Computed values

gaseous As4⁻, doublet, anion of: tetraarsenic by ωB97X-D3(BJ) -> Hirshfeld q_min(As) -0.33 e, max. Hirshfeld charge on one As atom -0.17 e, min. Hirshfeld spin on one As atom 0.02, highest Hirshfeld atomic spin density on any As atom 0.48